TaMoTe4 (Pmn2_1)
functional: LDA
V/N: 24.8 Å^3/atom

Ir3Se2Te4 (C2/m)
functional: N12
V/N: 22.0 Å^3/atom